Computed values

| Formula | Symmetry | System | Functional | Isotropic surface stress f (tensile positive) [N/m] |
|---|---|---|---|---|
| monoclinic O<sub>2</sub>RbSb | C2/c | (11-1) surface, terminated by O over Sb | DFT-r2SCAN | -0.5 |